BaIn₄Te₇ (space group Pmn2₁, No. 31); hybrid DFT (HSE06); magnetic moment per atom: 0.0 Bohr magnetons per atom